Relaxed structures from a DFT study of S on Ge's site next to interstitial F in Ge (Fd-3m)

They can include metastable forms and reference structures, such as a clean host or a free molecule. Learned potentials proposed many of the starting structures, and made any amorphous part.

A periodic cell (FGe255S, charge +1), relaxed in r2SCAN:
257
Lattice="-11.3521 11.3521 11.3521 11.3521 -11.3521 11.3521 11.3521 11.3521 -11.3521" pbc="T T T"
Ge 9.939 12.757 -9.92
Ge 8.518 8.515 -8.512
Ge 10.001 9.875 -7.108
Ge 7.24 12.68 -7.091
Ge 11.393 8.474 -5.667
Ge 8.627 11.269 -5.654
S 6.344 13.579 -5.064
Ge 4.256 7.098 -4.254
Ge 9.952 7.069 -4.258
Ge 15.615 7.087 -4.255
Ge 7.148 9.877 -4.268
F 4.479 11.911 -3.406
Ge 5.649 17.014 -2.882
Ge 14.189 2.839 -2.835
Ge 5.675 5.672 -2.844
Ge 11.359 5.658 -2.835
Ge 2.865 8.547 -2.846
Ge 8.544 8.474 -2.822
Ge 5.866 11.099 -2.585
Ge 1.418 1.416 -1.418
Ge 18.443 1.429 -1.416
Ge 9.911 4.245 -1.443
Ge 4.254 4.255 -1.426
Ge 15.608 4.261 -1.418
Ge 7.1 7.067 -1.411
Ge 12.77 7.099 -1.426
Ge 9.943 9.926 -1.413
Ge 7.147 12.783 -1.364
Ge 4.255 15.612 -1.449
Ge 4.29 9.794 -1.28
Ge 0.062 14.178 -0.063
Ge 14.18 0.002 0.008
Ge 19.87 0.013 -0.002
Ge 0.001 2.838 0.009
Ge 5.668 2.834 -0.01
Ge 11.308 2.825 -0.035
Ge 17.018 2.838 0.006
Ge 2.841 5.683 -0.012
Ge 8.512 5.655 -0.001
Ge 14.18 5.68 -0.009
Ge 0.004 8.519 -0.006
Ge 11.353 8.509 0.005
Ge 8.543 11.336 0.039
Ge 2.865 11.359 -0.033
Ge 5.664 14.192 -0.006
Ge 2.831 17.023 -0.014
Ge -0.004 19.871 0.003
Ge 5.711 8.413 0.101
Ge 12.69 4.292 1.345
Ge 12.754 -1.418 1.417
Ge 18.46 -1.383 1.438
Ge 4.258 1.411 1.413
Ge 9.88 1.416 1.381
Ge 15.569 1.458 1.425
Ge 7.08 4.248 1.417
Ge 1.43 4.258 1.411
Ge -1.416 7.093 1.42
Ge 9.907 7.104 1.41
Ge 1.425 9.948 1.398
Ge 7.1 9.925 1.447
Ge -1.385 12.768 1.383
Ge 4.256 12.768 1.416
Ge 1.421 15.601 1.405
Ge 4.258 18.435 1.405
Ge 18.413 4.246 1.457
Ge 4.249 7.037 1.476
Ge 15.592 7.019 1.495
Ge 14.183 -2.824 2.843
Ge 0.023 -0.01 2.839
Ge 5.674 -0.013 2.828
Ge 11.258 -0.03 2.782
Ge 2.847 2.836 2.834
Ge 8.492 2.832 2.831
Ge -2.812 2.869 2.847
Ge 14.042 2.859 2.75
Ge 0.024 5.686 2.828
Ge 11.313 5.692 2.822
Ge 2.842 8.526 2.831
Ge -0.003 11.341 2.831
Ge 5.675 11.358 2.842
Ge -2.816 14.187 2.814
Ge 2.833 14.184 2.834
Ge 0.003 17.023 2.829
Ge 5.671 17.02 2.834
Ge 2.845 19.856 2.831
Ge 17.001 0.043 2.852
Ge 5.676 5.638 2.876
Ge 8.512 8.514 2.858
Ge 16.962 5.535 2.978
Ge 12.635 1.423 4.146
Ge 9.895 4.272 4.242
Ge 12.69 7.169 4.221
Ge -4.242 12.769 4.242
Ge -1.418 15.608 4.249
Ge 1.443 18.421 4.249
Ge 12.773 -4.244 4.265
Ge 18.444 -4.248 4.256
Ge 4.263 -1.43 4.254
Ge 9.914 -1.435 4.265
Ge 15.607 -1.389 4.254
Ge 1.438 1.412 4.255
Ge 7.087 1.406 4.257
Ge 4.258 4.227 4.286
Ge -1.369 4.257 4.257
Ge 1.43 7.102 4.256
Ge 7.08 7.097 4.266
Ge -1.428 9.914 4.255
Ge 4.254 9.94 4.258
Ge 9.911 9.957 4.268
Ge 1.411 12.765 4.253
Ge 7.09 12.785 4.257
Ge 4.258 15.598 4.253
Ge 15.326 4.155 4.359
Ge 14.215 0.179 5.529
Ge -2.812 5.667 5.645
Ge 8.536 -5.653 5.679
Ge 14.185 -5.672 5.681
Ge 5.678 -2.846 5.678
Ge 11.414 -2.775 5.688
Ge 17.017 -2.832 5.675
Ge 2.851 -0.009 5.677
Ge 8.505 -0.006 5.681
Ge 0.032 2.831 5.683
Ge 5.677 2.812 5.701
Ge 11.31 2.86 5.653
Ge 2.847 5.679 5.678
Ge 8.492 5.682 5.682
Ge 14.042 5.764 5.655
Ge 0.001 8.505 5.676
Ge 5.668 8.523 5.68
Ge 11.308 8.549 5.688
Ge -2.838 11.346 5.668
Ge 2.834 11.356 5.676
Ge 8.497 11.372 5.682
Ge -0.003 14.188 5.672
Ge 5.682 14.201 5.679
Ge -2.839 17.029 5.669
Ge 2.85 17.013 5.678
Ge 15.376 2.345 6.169
Ge 7.11 -7.08 7.096
Ge 12.763 -7.091 7.101
Ge 9.967 -4.221 7.097
Ge 1.439 -1.431 7.096
Ge 7.093 -1.428 7.104
Ge 12.872 -1.292 7.073
Ge -1.367 1.403 7.111
Ge 4.261 1.393 7.121
Ge 9.921 1.428 7.085
Ge 1.438 4.259 7.102
Ge 7.087 4.257 7.107
Ge 12.636 4.367 7.091
Ge -1.413 7.081 7.109
Ge 4.259 7.101 7.102
Ge 9.88 7.132 7.097
Ge 15.569 7.089 7.056
Ge -4.261 9.929 7.085
Ge 1.418 9.931 7.097
Ge 12.766 9.935 7.096
Ge 7.074 9.955 7.098
Ge -1.422 12.767 7.088
Ge 4.254 12.78 7.096
Ge -4.262 15.609 7.081
Ge 1.422 15.6 7.092
Ge -4.111 4.253 7.186
Ge 14.216 2.985 8.335
Ge 8.515 -8.506 8.52
Ge 5.683 -5.676 8.519
Ge 11.349 -5.669 8.525
Ge 2.849 -2.847 8.518
Ge 8.523 -2.835 8.522
Ge 0.033 -0.018 8.532
Ge 5.676 -0.031 8.545
Ge 11.368 0.024 8.489
Ge 2.851 2.837 8.522
Ge 8.505 2.833 8.52
Ge 0.023 5.674 8.524
Ge 5.674 5.685 8.527
Ge 11.258 5.731 8.544
Ge -2.834 8.516 8.501
Ge 2.843 8.522 8.52
Ge 8.482 8.543 8.523
Ge 14.18 8.506 8.511
Ge -5.688 11.345 8.499
Ge -0.002 11.351 8.509
Ge 5.664 11.367 8.521
Ge -2.855 14.184 8.493
Ge -2.725 2.816 8.597
Ge 12.872 1.441 9.806
Ge 7.099 -4.262 9.947
Ge 12.777 -4.236 9.917
Ge 9.952 -1.408 9.922
Ge 1.439 1.418 9.944
Ge 7.093 1.409 9.942
Ge 9.914 4.249 9.948
Ge 4.263 4.26 9.944
Ge -4.244 7.076 9.897
Ge 1.43 7.102 9.938
Ge 12.754 7.097 9.931
Ge -7.096 9.922 9.922
Ge -1.421 9.932 9.928
Ge 4.256 9.944 9.944
Ge 9.931 9.938 9.934
Ge -4.278 12.768 9.911
Ge 1.414 12.77 9.931
Ge 9.924 -7.094 9.952
Ge 4.26 -1.458 9.972
Ge -1.351 4.269 9.991
Ge 7.091 7.108 9.95
Ge 8.523 -0.009 11.349
Ge -5.677 8.49 11.33
Ge -0.004 8.51 11.347
Ge -8.509 11.345 11.344
Ge -2.871 11.343 11.322
Ge 8.499 -5.682 11.382
Ge 5.672 -2.893 11.406
Ge 2.849 -0.005 11.36
Ge 0.041 2.828 11.392
Ge 5.678 2.835 11.359
Ge -2.834 5.674 11.351
Ge 2.846 5.682 11.361
Ge 8.503 5.673 11.365
Ge 5.675 8.536 11.375
Ge 1.418 -1.413 12.767
Ge 7.099 -1.434 12.776
Ge -1.4 1.419 12.797
Ge 4.263 1.417 12.779
Ge -4.26 4.258 12.762
Ge 1.443 4.265 12.797
Ge 7.089 4.258 12.781
Ge -1.421 7.098 12.772
Ge 4.258 7.109 12.782
Ge 9.931 7.094 12.768
Ge -9.922 9.927 12.764
Ge -4.261 9.915 12.757
Ge 8.499 -2.868 14.196
Ge 2.828 -2.829 14.186
Ge 0.007 -0.004 14.207
Ge 5.684 -0.005 14.189
Ge -2.839 2.845 14.189
Ge 2.851 2.836 14.205
Ge 0.003 5.684 14.195
Ge 5.671 5.68 14.198
Ge -2.849 8.501 14.193
Ge 7.061 -4.295 15.62
Ge 4.256 -1.42 15.605
Ge 1.422 1.421 15.617
Ge -1.418 4.265 15.61
Ge 4.258 4.26 15.62
Ge -4.263 7.085 15.608
Ge 5.666 -2.844 17.027
Ge 2.837 -0.003 17.027
Ge -0.003 2.842 17.03
Ge 5.682 2.834 17.017
Ge 4.254 1.418 18.437
Ge -1.422 1.426 18.451
Ge -0.002 0.004 19.867
Ge 2.834 2.838 19.861

A periodic cell (FGe255S, charge +1), relaxed in HSE06:
257
Lattice="-11.372 11.372 11.372 11.372 -11.372 11.372 11.372 11.372 -11.372" pbc="T T T"
Ge 7.113 7.097 -7.099
Ge 12.794 7.109 -7.109
Ge 9.954 9.947 -7.104
Ge 7.13 12.795 -7.08
Ge 5.7 8.502 -5.659
Ge 11.376 8.526 -5.682
Ge 8.545 11.364 -5.667
Ge 5.679 14.209 -5.676
Ge 7.108 4.263 -4.263
Ge 12.811 4.276 -4.252
Ge 9.953 7.106 -4.262
Ge 7.113 9.942 -4.254
Ge 7.103 15.633 -4.262
Ge 4.268 7.093 -4.25
Ge 4.258 12.787 -4.248
Ge 2.848 2.842 -2.842
Ge 8.527 2.841 -2.843
Ge 5.688 5.676 -2.833
Ge 11.371 5.681 -2.838
Ge 2.847 8.527 -2.84
Ge 8.538 8.526 -2.835
Ge 5.692 11.37 -2.838
Ge 2.841 14.222 -2.838
Ge 8.528 14.213 -2.841
Ge 5.683 17.058 -2.841
Ge 15.664 4.303 -1.459
Ge 4.268 4.257 -1.414
Ge 9.948 4.261 -1.418
Ge 1.43 7.109 -1.418
Ge 7.108 7.106 -1.42
Ge 12.811 7.095 -1.433
Ge 4.266 9.95 -1.421
Ge 9.964 9.942 -1.418
Ge 1.42 12.796 -1.421
Ge 7.112 12.789 -1.419
Ge 4.26 15.642 -1.419
S 17.144 2.93 -0.087
Ge 2.848 0 0.003
Ge 19.898 0.017 0.029
Ge 0.016 2.846 -0.003
Ge 5.688 2.838 0.005
Ge 11.362 2.837 0.007
Ge 2.848 5.685 0.001
Ge 8.527 5.686 0.002
Ge 14.231 5.684 0.029
Ge 5.687 8.529 0
Ge 11.386 8.517 0.007
Ge 2.84 11.37 -0.004
Ge 8.536 11.367 0.001
Ge 0 14.217 0
Ge 5.681 14.21 -0.003
Ge 2.837 17.066 0.001
Ge 1.425 -1.421 1.422
Ge -1.395 1.421 1.422
Ge 4.268 1.418 1.425
Ge 9.934 1.415 1.428
Ge 1.43 4.266 1.423
Ge 7.104 4.27 1.426
Ge 12.766 4.288 1.42
Ge -1.417 7.113 1.428
Ge 4.266 7.11 1.422
Ge 9.94 7.115 1.423
Ge 1.42 9.95 1.421
Ge 7.106 9.953 1.419
Ge -1.42 12.796 1.422
Ge 4.26 12.79 1.418
Ge 1.423 15.636 1.419
Ge 7.1 15.629 1.418
Ge -1.415 18.47 1.423
Ge 15.356 1.142 1.701
Ge 2.846 -2.844 2.844
Ge 5.69 -0.002 2.846
Ge 11.35 -0.003 2.846
F 14.278 0.064 2.779
Ge 2.848 2.84 2.843
Ge 19.898 2.815 2.827
Ge 8.523 2.85 2.845
Ge 0.005 5.687 2.838
Ge 5.684 5.694 2.848
Ge 17.029 5.684 2.827
Ge 2.842 8.528 2.84
Ge 8.522 8.537 2.845
Ge -0.001 11.372 2.84
Ge 5.683 11.372 2.838
Ge -2.836 14.214 2.848
Ge 2.842 14.212 2.838
Ge 0.007 17.052 2.845
Ge 17.152 -0.057 2.9
Ge 0.01 -0.008 2.851
Ge 14.157 2.938 2.9
Ge 11.353 5.703 2.851
Ge -2.827 19.883 2.851
Ge -1.434 4.276 4.247
Ge 15.647 -1.458 4.301
Ge 4.264 -1.422 4.265
Ge 9.937 -1.422 4.265
Ge 1.425 1.422 4.264
Ge 7.107 1.424 4.266
Ge 12.756 1.433 4.302
Ge 4.266 4.264 4.262
Ge 9.94 4.271 4.273
Ge 15.637 4.288 4.292
Ge 1.423 7.109 4.263
Ge 7.103 7.121 4.274
Ge 12.789 7.112 4.268
Ge -1.421 9.952 4.263
Ge 4.264 9.951 4.26
Ge 9.951 9.952 4.263
Ge 1.421 12.794 4.26
Ge 7.108 12.792 4.255
Ge -1.408 15.633 4.274
Ge 4.262 15.638 4.255
Ge 14.219 -5.688 5.688
Ge 5.692 -2.842 5.685
Ge 11.379 -2.836 5.679
Ge 2.846 0 5.687
Ge 8.526 0.005 5.688
Ge 14.212 -0.003 5.708
Ge -0.013 2.836 5.672
Ge 5.686 2.845 5.686
Ge 11.345 2.858 5.713
Ge -2.849 5.681 5.686
Ge 2.841 5.68 5.678
Ge 8.52 5.696 5.689
Ge 14.206 5.703 5.705
Ge -0.004 8.526 5.681
Ge 5.678 8.543 5.698
Ge 11.368 8.534 5.69
Ge -2.85 11.37 5.678
Ge 2.834 11.364 5.675
Ge 8.529 11.377 5.68
Ge -5.685 14.216 5.686
Ge 0.014 14.208 5.698
Ge 5.688 14.218 5.67
Ge -2.834 17.05 5.689
Ge 2.847 17.059 5.68
Ge 4.258 -4.259 7.102
Ge 9.958 -4.256 7.099
Ge 1.422 -1.42 7.106
Ge 7.104 -1.412 7.106
Ge 12.792 -1.422 7.121
Ge -1.415 1.42 7.117
Ge 4.264 1.424 7.106
Ge 9.935 1.426 7.123
Ge 1.412 4.261 7.094
Ge 7.105 4.266 7.109
Ge 12.784 4.271 7.118
Ge -7.11 7.115 7.117
Ge -1.424 7.105 7.104
Ge 4.262 7.098 7.1
Ge 9.948 7.111 7.11
Ge -4.269 9.942 7.094
Ge 1.417 9.947 7.103
Ge 7.118 9.969 7.12
Ge -7.106 12.793 7.106
Ge -1.432 12.792 7.1
Ge 4.264 12.793 7.08
Ge 8.555 -8.482 8.502
Ge 5.732 -5.659 8.502
Ge 11.39 -5.672 8.515
Ge 2.847 -2.837 8.528
Ge 8.542 -2.824 8.515
Ge 0.007 -0.002 8.535
Ge 5.684 0.006 8.53
Ge 11.369 0.005 8.532
Ge 2.837 2.842 8.521
Ge 8.518 2.846 8.539
Ge -0.004 5.678 8.52
Ge 5.683 5.684 8.529
Ge 11.368 5.696 8.537
Ge -8.531 8.537 8.535
Ge -2.852 8.526 8.52
Ge 2.834 8.511 8.512
Ge 8.523 8.529 8.534
Ge -5.688 11.367 8.521
Ge -0.019 11.364 8.512
Ge 5.657 11.389 8.532
Ge 2.859 14.187 8.531
Ge 9.984 -7.097 9.94
Ge 7.118 -4.23 9.94
Ge 4.262 -1.412 9.949
Ge -1.424 4.263 9.949
Ge 4.26 4.262 9.945
Ge -4.267 7.106 9.949
Ge 1.412 7.097 9.944
Ge -1.432 9.942 9.944
Ge 4.265 9.923 9.927
Ge 9.938 9.969 9.939
Ge -9.942 12.792 9.949
Ge -4.268 12.789 9.946
Ge 1.394 12.795 9.927
Ge 7.145 12.822 9.913
Ge 9.951 -1.412 9.954
Ge 1.423 1.424 9.951
Ge 7.1 1.425 9.958
Ge 9.948 4.266 9.952
Ge 7.103 7.105 9.954
Ge 12.784 7.121 9.954
Ge -7.106 9.953 9.951
Ge 8.555 -5.659 11.325
Ge 2.785 11.315 11.278
Ge 5.688 -2.826 11.369
Ge 11.373 -2.842 11.366
Ge 2.842 0.005 11.375
Ge 8.528 0.006 11.373
Ge -0.001 2.844 11.37
Ge 5.681 2.846 11.377
Ge -2.854 5.676 11.369
Ge 2.841 5.681 11.365
Ge 8.528 5.684 11.374
Ge -5.686 8.529 11.371
Ge -0.027 8.502 11.357
Ge 5.679 8.519 11.379
Ge 11.359 8.543 11.379
Ge -2.849 11.37 11.365
Ge 7.145 -7.069 12.765
Ge 4.264 -4.237 12.794
Ge 1.421 -1.417 12.794
Ge 7.108 -1.412 12.795
Ge -1.42 1.421 12.791
Ge 4.26 1.425 12.797
Ge 1.42 4.264 12.791
Ge 7.112 4.262 12.798
Ge -7.108 7.11 12.791
Ge -1.437 7.093 12.79
Ge 4.258 7.091 12.8
Ge -4.265 9.95 12.791
Ge 1.384 9.914 12.782
Ge 7.13 9.923 12.792
Ge 2.834 -2.832 14.223
Ge 8.529 -2.837 14.21
Ge -0.001 0.004 14.216
Ge 5.683 0.005 14.215
Ge -2.844 2.842 14.209
Ge 2.84 2.847 14.218
Ge -5.688 5.685 14.209
Ge -0.003 5.684 14.211
Ge 5.692 5.681 14.217
Ge -2.846 8.527 14.211
Ge 2.84 8.507 14.218
Ge 7.118 -4.277 15.619
Ge 4.264 -1.417 15.636
Ge 1.42 1.422 15.637
Ge 7.106 1.424 15.634
Ge -1.421 4.261 15.627
Ge 4.266 4.264 15.637
Ge -4.268 7.109 15.627
Ge 1.42 7.094 15.637
Ge 5.678 -2.855 17.044
Ge -2.83 5.7 17.039
Ge 2.842 0.004 17.059
Ge 0.001 2.849 17.057
Ge -4.254 4.275 18.445
Ge 1.423 -1.42 18.478
Ge -1.417 1.415 18.474
Ge 1.43 4.261 18.478
Ge 0.005 0.005 19.9

A periodic cell (FGe255S, charge -1), relaxed in r2SCAN:
257
Lattice="-11.3521 11.3521 11.3521 11.3521 -11.3521 11.3521 11.3521 11.3521 -11.3521" pbc="T T T"
Ge 9.931 12.762 -9.92
Ge 8.517 8.515 -8.513
Ge 10.001 9.873 -7.108
Ge 7.24 12.683 -7.091
Ge 11.395 8.472 -5.666
Ge 8.629 11.268 -5.657
S 6.346 13.597 -5.082
Ge 4.255 7.098 -4.255
Ge 9.951 7.068 -4.258
Ge 7.149 9.877 -4.272
F 4.512 11.917 -3.412
Ge 5.642 17.008 -2.881
Ge 14.188 2.836 -2.833
Ge 5.674 5.671 -2.842
Ge 11.36 5.659 -2.834
Ge 2.861 8.544 -2.845
Ge 8.544 8.473 -2.823
Ge 5.881 11.093 -2.578
Ge 18.44 1.431 -1.415
Ge 9.912 4.247 -1.442
Ge 4.252 4.255 -1.425
Ge 15.603 4.262 -1.417
Ge 7.098 7.069 -1.411
Ge 12.769 7.1 -1.426
Ge 9.941 9.927 -1.413
Ge 7.148 12.787 -1.364
Ge 4.242 15.609 -1.444
Ge 4.285 9.798 -1.284
Ge 14.183 0.004 0.011
Ge 19.866 0.013 0
Ge -0.003 2.837 0.01
Ge 5.669 2.833 -0.008
Ge 11.313 2.827 -0.03
Ge 17.018 2.842 0.008
Ge 2.838 5.681 -0.011
Ge 8.512 5.657 -0.001
Ge 14.18 5.683 -0.006
Ge 11.353 8.508 0.005
Ge 8.543 11.337 0.039
Ge 2.86 11.359 -0.029
Ge 0.054 14.171 -0.046
Ge 5.664 14.195 -0.005
Ge 2.833 17.025 -0.008
Ge -0.001 19.869 0.003
Ge 5.706 8.414 0.099
Ge 12.756 -1.417 1.418
Ge 18.453 -1.381 1.442
Ge 4.257 1.412 1.412
Ge 9.886 1.414 1.384
Ge 15.565 1.465 1.432
Ge 7.082 4.248 1.418
Ge 1.426 4.257 1.411
Ge 12.699 4.287 1.354
Ge 18.416 4.263 1.445
Ge -1.415 7.097 1.417
Ge 9.907 7.103 1.411
Ge 1.425 9.95 1.398
Ge 7.098 9.925 1.444
Ge 4.255 12.769 1.416
Ge 1.419 15.602 1.407
Ge 4.255 18.441 1.408
Ge 4.245 7.039 1.474
Ge 15.599 7.044 1.47
Ge 14.185 -2.83 2.841
Ge 0.019 -0.008 2.838
Ge 5.676 -0.012 2.83
Ge 11.272 -0.025 2.791
Ge 2.846 2.835 2.834
Ge 8.499 2.831 2.832
Ge -2.819 2.874 2.842
Ge 14.061 2.875 2.776
Ge 0.02 5.685 2.828
Ge 11.318 5.69 2.824
Ge 2.838 8.524 2.833
Ge 14.18 8.519 2.831
Ge -0.002 11.346 2.831
Ge 5.674 11.356 2.842
Ge -2.823 14.185 2.824
Ge 2.836 14.187 2.836
Ge 0.002 17.021 2.833
Ge 5.672 17.023 2.836
Ge 16.994 0.042 2.858
Ge 5.674 5.64 2.873
Ge 16.966 5.569 2.945
Ge 8.512 8.514 2.857
Ge 12.655 1.421 4.155
Ge 9.902 4.27 4.244
Ge 12.699 7.16 4.226
Ge 1.442 18.423 4.248
Ge 12.771 -4.245 4.264
Ge 18.441 -4.248 4.253
Ge 4.262 -1.426 4.255
Ge 9.921 -1.434 4.267
Ge 15.595 -1.394 4.257
Ge 1.434 1.413 4.254
Ge 7.09 1.409 4.255
Ge 4.257 4.232 4.282
Ge -1.375 4.257 4.256
Ge 1.426 7.102 4.256
Ge 7.082 7.096 4.266
Ge -1.425 9.922 4.252
Ge 4.252 9.938 4.258
Ge 9.912 9.955 4.267
Ge 1.412 12.768 4.252
Ge 7.088 12.782 4.258
Ge -1.422 15.608 4.251
Ge 4.26 15.6 4.254
Ge 15.409 4.147 4.366
Ge 14.217 0.16 5.558
Ge -2.819 5.672 5.639
Ge 14.061 5.738 5.638
Ge 8.529 -5.663 5.681
Ge 14.188 -5.674 5.679
Ge 5.679 -2.844 5.679
Ge 11.406 -2.792 5.695
Ge 17.016 -2.833 5.672
Ge 2.851 -0.007 5.677
Ge 8.508 -0.005 5.68
Ge 0.031 2.83 5.683
Ge 5.681 2.818 5.696
Ge 11.321 2.858 5.655
Ge 2.846 5.679 5.678
Ge 8.499 5.682 5.682
Ge -0.003 8.504 5.676
Ge 5.669 8.521 5.681
Ge 11.313 8.543 5.687
Ge -2.839 11.346 5.668
Ge 2.832 11.353 5.677
Ge 8.499 11.369 5.681
Ge -0.003 14.188 5.673
Ge 5.678 14.194 5.682
Ge -2.841 17.027 5.671
Ge 2.851 17.013 5.678
Ge 15.358 2.343 6.171
Ge 15.565 7.082 7.049
Ge 7.101 -7.084 7.095
Ge 12.764 -7.09 7.097
Ge 4.262 -4.264 7.096
Ge 9.954 -4.228 7.093
Ge 1.439 -1.429 7.094
Ge 7.093 -1.425 7.102
Ge 12.854 -1.31 7.072
Ge -1.368 1.403 7.11
Ge 4.263 1.4 7.113
Ge 9.926 1.428 7.086
Ge 1.434 4.26 7.101
Ge 7.09 4.259 7.105
Ge 12.655 4.358 7.092
Ge -1.421 7.082 7.103
Ge 4.257 7.101 7.102
Ge 9.886 7.129 7.1
Ge -4.264 9.928 7.082
Ge 1.414 9.93 7.096
Ge 12.764 9.933 7.096
Ge 7.075 9.953 7.099
Ge -1.424 12.767 7.088
Ge 4.248 12.777 7.096
Ge -4.265 15.608 7.083
Ge 1.422 15.601 7.093
Ge -4.111 4.254 7.183
Ge 14.217 2.955 8.354
Ge 8.513 -8.507 8.519
Ge 5.681 -5.678 8.521
Ge 11.35 -5.669 8.52
Ge 2.848 -2.845 8.517
Ge 8.52 -2.838 8.522
Ge 0.034 -0.019 8.532
Ge 5.675 -0.023 8.537
Ge 11.366 0.018 8.496
Ge 2.851 2.836 8.521
Ge 8.508 2.833 8.519
Ge 0.019 5.676 8.522
Ge 5.676 5.684 8.526
Ge 11.272 5.722 8.538
Ge -2.838 8.513 8.501
Ge 2.842 8.522 8.521
Ge 8.486 8.54 8.523
Ge 14.183 8.502 8.509
Ge -5.688 11.344 8.5
Ge -0.004 11.349 8.511
Ge 5.665 11.366 8.522
Ge -2.853 14.185 8.497
Ge -2.723 2.819 8.598
Ge 12.854 1.442 9.824
Ge 12.766 -9.934 9.936
Ge 9.927 -7.091 9.943
Ge 7.095 -4.258 9.944
Ge 12.777 -4.237 9.916
Ge 9.945 -1.408 9.922
Ge 1.439 1.419 9.943
Ge 7.093 1.412 9.939
Ge 9.921 4.247 9.947
Ge 4.262 4.258 9.94
Ge -4.251 7.072 9.895
Ge 1.429 7.101 9.937
Ge 7.092 7.108 9.949
Ge 12.756 7.095 9.931
Ge -7.096 9.921 9.921
Ge -1.423 9.93 9.927
Ge 4.256 9.945 9.945
Ge 9.929 9.939 9.936
Ge -4.277 12.767 9.912
Ge 1.412 12.769 9.932
Ge 4.259 -1.442 9.956
Ge -1.35 4.27 9.993
Ge 11.357 -2.831 11.345
Ge -5.676 8.489 11.333
Ge -0.001 8.511 11.349
Ge -8.51 11.345 11.344
Ge -2.866 11.342 11.325
Ge 8.506 -5.68 11.372
Ge 5.669 -2.874 11.387
Ge 2.848 -0.004 11.358
Ge 8.52 -0.008 11.352
Ge 0.043 2.827 11.394
Ge 5.679 2.835 11.358
Ge -2.835 5.675 11.351
Ge 2.846 5.678 11.359
Ge 8.507 5.67 11.362
Ge 5.676 8.533 11.376
Ge 9.954 1.42 12.742
Ge 1.417 -1.412 12.766
Ge 7.095 -1.43 12.772
Ge -1.401 1.42 12.797
Ge 4.262 1.417 12.778
Ge -4.263 4.26 12.763
Ge 1.442 4.265 12.795
Ge 7.09 4.257 12.78
Ge -1.421 7.098 12.773
Ge 4.255 7.105 12.777
Ge 9.931 7.093 12.767
Ge -9.924 9.929 12.765
Ge -4.26 9.916 12.757
Ge 8.506 -2.858 14.193
Ge 0.007 -0.004 14.207
Ge 5.681 -0.007 14.191
Ge -2.841 2.843 14.191
Ge 2.851 2.836 14.205
Ge 0.003 5.681 14.197
Ge 5.672 5.678 14.195
Ge -8.506 8.507 14.188
Ge -2.845 8.504 14.196
Ge 7.063 -4.283 15.602
Ge 4.251 -1.422 15.604
Ge 1.421 1.42 15.617
Ge 7.1 1.419 15.598
Ge -1.421 4.263 15.609
Ge 4.26 4.26 15.618
Ge -4.263 7.086 15.608
Ge 5.666 -2.847 17.024
Ge 2.836 -0.006 17.029
Ge -0.003 2.84 17.029
Ge 5.677 2.831 17.024
Ge 4.247 1.418 18.441
Ge -1.424 1.426 18.451
Ge -0.004 0.003 19.869
Ge 2.832 2.837 19.865
